DFT results

With r²SCAN-L, we obtain for Co$_{2}$B (space group P6$_{3}$/mmc) a net magnetic moment of 0.68 μB/atom. Experiment gives Co2B (I4/mcm) a saturation moment per atom of 0.507 μB (printed per 3d atom).
Calculations on Pt$_{3}$PdFe$_{4}$ (space group P4mm) with LDA yield a formation energy of -0.08 eV/atom.
Calculations on Rb2MgMnF6 (space group P4/mmm) (+1% biaxial strain in the (001) plane) with DSH (remark: not the ground state) yield a theoretical band gap of 9.23 eV.
Calculations on Mn3Cu2IrSi6 (space group C2/m) with HSE yield a lowest optical phonon at the zone centre (negative if imaginary) of 95.60 cm⁻¹.